First-principles data

Compound  Space group  System  Functional  Result
trigonal SnGeSi$_{2}$O$_{8}$  P3  P = 2 GPa  r²SCAN  lattice parameter a 5.101 angstrom; c-axis lattice parameter 9.180 angstrom; mass per unit volume 3.014 g/cc; average nearest-neighbour interatomic distance 1.671 angstrom; minimum distance from Sn to its nearest neighbors 1.901 angstrom; longest center-to-vertex distance in the Sn coordination polyhedron 1.936 angstrom
MnFe3  P4/mmm  +2% biaxial strain in the (100) plane  MEAM (force field)  energy relative to the unstrained structure 6.149 meV atom⁻¹; average in-plane stress (tensile positive) 4.131 GPa